Computed values

We ran r2SCAN on cubic CdF$_2$ and found that its mass density is 6.39 g cm⁻³ and its cohesive energy is 3.44 eV/atom. Experiment gives CdF2 (Fm-3m) a density of 6.386 g/cm³ (fluorite, 295 K, X-ray) and a cohesive energy of 3.32 eV per atom (heats of formation).

When Cd$_2$InBi$_5$ (space group Cm) is calculated with r²SCAN+rVV10, the mass density is 9.72 g cm⁻³, the energy relative to the most stable decomposition products is 105 meV per atom, the cohesive energy is 2.16 eV/atom and the N(E$_F$) is 0.40 per eV per atom.